{"formula": "ScCr2AlO6", "sg": "R3", "case": "+0.8% uniaxial strain along [0001]", "xc": "DFT (r2SCAN)", "magnetic moment [μB/atom]": 0.60}
{"formula": "monoclinic Br2Cl2H2LiRb", "sg": "C2, No. 5", "case": "+1.2% uniaxial strain along [010]", "xc": "DFT (PBEsol)", "hole mass (harmonic mean over directions) [m_e]": 1.779}